Computed values

* LaAuSb2 (P4/nmm): vdW-DF3-opt2 elastic constant C11 114 GPa, elastic constant C12 50.5 GPa, elastic constant C13 56.0 GPa, elastic constant C33 87.1 GPa, elastic constant C66 43.8 GPa